Simulation summary

| Compound | Space group | System | Theory | Remark | N(E) within ~0.2 eV of EF [states/eV per atom] |
|---|---|---|---|---|---|
| Ba-Sn compound Ba5Sn | P4/mmm, no. 123 | cell parameters taken from Ba5Ga | TPSS | doubtful | 1.509 |